- cobalt silicide (CoSi2) (space group Fm-3m), Au diffusion by exchange with a vacancy, on Si's site, paired with a vacancy of Si: r2SCAN meta-GGA Bader charge on Au at the saddle point -0.83 e, μ(Au) at the transition state 0.0 μB, saddle-point relaxation volume -2.0 Å^3, minimum Au-Si distance at the transition state 2.45 Å, minimum Au-Co distance at the transition state 2.54 Å
- a-SiCN:H (39 at.% H, Si36N22C28H54), reaction Si-N + HF → Si-F + H-N of one molecule with one Si-N bond, at one 1.73 Å bond picked as typical, with the attacked Si bonded to 1 H and 3 N, and the leaving N to 3 Si at angles of 100° and 131° to the bond: rev-vdW-DF2 on r2SCAN+rVV10 geometries (remark: not checked against measurements; the glass is a bond-switching model) ΔE(free molecule + empty glass → pre-reaction complex) -0.55 eV
- reaction Ti(CH3)2Cp2(g) + 2 SiH2Cl2(g) → TiSi2(s) + 12/5 CpH(g) + 4/5 H2(g) + 4 HCl(g): optB88-vdW//rev-vdW-DF2 (remark: this method missed its lab check, putting depositions too far uphill) ZPE-uncorrected reaction energy (electronic energies only) 4.66 eV, Δ_rG at 200 °C, p_i = 1 bar for every gas 1.77 eV, Δ_rG at 300 °C, p_i = 1 bar for every gas 1.22 eV, Δ_rG at 400 °C, p_i = 1 bar for every gas 0.69 eV
- gaseous COS⁻, doublet, anion of: carbonyl sulfide: ωB97X-D3(BJ) (remark: the ion is at best metastable) C partial atomic charge (Hirshfeld) -0.13 e, O partial atomic charge (Hirshfeld) -0.34 e, S partial atomic charge (Hirshfeld) -0.53 e, Hirshfeld spin population on the C atom 0.53, Hirshfeld spin population on the O atom 0.22, Hirshfeld spin population on the S atom 0.25
- the gas-phase reaction NbF5(AsH3) → NbF5 + AsH3: a collision-limit estimate on ωB97M-V//PBE0-D3(BJ) (remark: not checked against measurements; at the collision or kT/h limit) log10 of an upper bound on the high-pressure rate constant in s⁻¹ at 200 °C 13.0
- A-type La2O3, Hf substituting for La complexed with a La vacancy, in the lowest form on its migration path: HSE06 hybrid DFT (remark: a rival form or path lies close; not checked against measurements) relaxation volume in charge state -2 with the Fermi level at the valence band maximum 0.3 Å^3, relaxation volume ΔV_rel of the -2 charge state, Fermi energy at the conduction band edge -1.4 Å^3
- a-InGaZnO4 at a low density of 5.53 g/cm³, O atom (bonded to 2 Ga and 1 Zn; to 3 Ga and 1 Zn without the defect; 2.10 Å from the defect) at an O vacancy (charge 0; the missing O was bonded to 1 In, 1 Ga and 2 Zn; nearest metals In at 1.9 Å, Zn at 2.0 Å, Zn at 2.2 Å, Ga at 2.3 Å and Zn at 3.6 Å): r2SCAN meta-GGA (remark: not checked against measurements; a learned potential made the glass; with the core hole its sign may differ) initial-state O 1s core-level binding energy shift relative to the O average in the defect-free film -0.50 eV, initial-state O 1s core-level binding energy shift relative to the same atom in the defect-free structure 0.14 eV
- P(OH)⁺ + O + 2e⁻ channel in electron ionization of gaseous PO(OH): CCSD(T)//ωB97X-D3(BJ) (remark: not checked against measurements) reaction threshold energy from thermochemistry at 0 K 15.52 eV
- the gas-phase ion-pair formation e⁻ + CH2FCHF2 → CHF2CHF⁺ + H⁻ + e⁻, parent molecule: 1,1,2-trifluoroethane: PBE0-D3(BJ)//ωB97X-D3(BJ) (remark: not checked against measurements) reaction threshold energy from thermochemistry at 0 K 12.85 eV
- AlCl3/hydroxylated α-Al2O3(0001), bridging OH density 15.3 nm⁻², coverage 0.73 per nm², intact: r2SCAN+rVV10 Bader charge on the adsorbate (net, positive for electron loss) 0.04 e, change in vacuum level on adsorption 1.21 eV
- gas-phase dissociative ionization e⁻ + ZrCl2(OMe)2 → ZrCl(OMe)2⁺ + Cl + 2 e⁻: B2GP-PLYP-D3(BJ)//ωB97X-D3(BJ) (remark: not checked against measurements) reaction threshold energy from thermochemistry at 0 K 11.55 eV
- Au_3/CH3–Si(111) (one CH3 on each top-layer Si atom), lowest form found, unreacted with the surface: r2SCAN+rVV10 (remark: this method missed its lab check) energy per atom relative to the bulk metal 2.15 eV, E_b/n relative to isolated gas-phase atoms (positive = bound) 1.66 eV
- single Mg atom on freestanding monolayer 1H-TaS2 with a V_Ta defect: rev-vdW-DF2 (remark: not checked against measurements; the atom falls into the opening, which then holds it; a hop in from further out wasn't calculated; leaving the opening costs more) barrier to cross the sheet from its landing position 0.00 eV
- monoclinic (P21/c) HfO2 with Dy on 12.5% of the cation sites and compensating vacancies on 3.12% of the O sites, stress-free, one quasi-random Hf28Dy4O62 cell: r2SCAN+rVV10 mass density 9.842 g cm⁻³, effective infrared-active mode frequency 334 cm-1
- gas-phase reaction InHBr2 → InHBr + Br: PBE0-D3(BJ) d(In-Br) to the leaving ligand in the reactant 2.452 Å, cumulative Wiberg-Mayer bond order of the leaving ligand to the remaining fragment 0.99, relaxed force constant of the bond that breaks 183 N/m, atoms-in-molecules (AIM) charge on the leaving ligand in the reactant -0.52 e, non-ZPE-corrected dissociation energy to fragments in their unrelaxed geometries 351 kJ mol⁻¹
- Br/Al(111) with 14.5 Br atoms nm⁻² adsorbed on the originally clean surface, removal of one surface atom as AlBr3(g), 0.83 nm² cell: RPBE//r2SCAN+rVV10 (remark: not checked against measurements; a rebuilt layer, which a real surface needn't reach; an upper bound) removal energy at the easiest site found, with any ligands taken from the surface -1.11 eV
- the reaction Mo(CH2CHCH2)Cp(CO)2* → Mo(CH2CHCH2)(CO)2* + (Cp)* on Mo(110) precovered with 1.7 CH2CHCH2 per nm², 1.75 nm² cell: harmonic transition-state theory on RPBE//rev-vdW-DF2 (remark: a lower path may have been missed; only an estimate, as no saddle converged; may be too fast, as any rise to the separated fragments isn't counted; DFT didn't follow the whole path) common logarithm of the reaction probability per surface collision from the gas phase at 300 °C, layer blocking not included -12.9
- atomic Cl adsorbed on Co/Si-terminated CoSi(100): detailed balance with unit sticking on r2SCAN+rVV10//rev-vdW-DF2 (remark: the same calculation in rev-vdW-DF2 missed its lab check on binding energies; the slab's lower magnetic state isn't used) log10(k_des/s⁻¹) at 200 °C -23.1, log10(k_des/s⁻¹) at 300 °C -16.6, log10(k_des/s⁻¹) at 400 °C -12.0
- an O vacancy holding one H in amorphous In-Ga-Zn oxide (In:Ga:Zn = 1:3:6), Fermi level at the conduction band minimum, against ½O2 and ½H2: DD-PBE0 (remark: a learned potential made the glass; not checked against measurements) σ of the defect formation energy E^f over all sampled sites for q = +1 0.36 eV
- clean Si(001)-(2×1) with one C substituted at the closest like top-layer site that is not bonded to the reaction site, reaction AsH3(g) → AsH2* + H* (dissociative adsorption) at the two atoms of one dimer (bare Si and bare Si), 2.36 nm² cell: transition-state theory on RPBE//r2SCAN+rVV10 (remark: r2SCAN+rVV10 missed its lab check on barriers) log10 r (r in s⁻¹ per free site), from the gas phase at 1 Torr and 400 °C 1.2, log10 r (r in s⁻¹ per free site), from the gas phase at 1 Torr and 600 °C 1.6, log10 r (r in s⁻¹ per free site), from the gas phase at 1 Torr and 800 °C 1.8, log10 r (r in s⁻¹ per free site), from the gas phase at 1 Torr and 1000 °C 2.0, log10 of the rate coefficient in s⁻¹ for crossing the barrier out of the adsorbed state at 400 °C 9.1, log10 of the rate coefficient in s⁻¹ for crossing the barrier out of the adsorbed state at 600 °C 10.0
- fcc Rh(111) junction with an H areal density of 12.4 × 10¹⁸ m⁻² between the two Rh leads, listed from the bottom up, close-packed rows parallel, the two leads aligned: r2SCAN meta-GGA (remark: an idealized interface) Q_Bader/A of the H -1.2 e/nm²
- dissociation of adsorbed Mo(NH3)(CO)2 into adsorbed Mo(NH2)(CO)2 and H on Mo/N-terminated β-Mo2N(001): RPBE//rev-vdW-DF2 (remark: this method puts whole depositions too far uphill; the surface itself rearranges) ΔE_rxn (species adsorbed separately) -0.49 eV
- the reaction cyclo[C(C(CH)(CH3))CHCHC(CH3)CHCH]* → cyclo[C(C(CH)(CH3))CHCHC(CH2)CHCH]* + H* on Ru(10-11): rev-vdW-DF2 breaking C-H bond distance at the TS 1.43 Å, imaginary frequency of the transition state (magnitude, rigid slab) 767 cm-1, Q_ads^TS (Bader, net) -0.87 e, zero-point energy correction to the forward activation energy -0.20 eV
- m-Hf0.5Zr0.5O2 (001) slab in vacuum (P21/c, 2 cation layers), Hf and Zr in alternate planes, in-plane lattice relaxed, with areas as cut, bare: PBEsol on r2SCAN+rVV10 geometries (remark: not checked against measurements) ΔE_bulk of the parent phase relative to the m-phase (P21/c) 0.1 meV per cation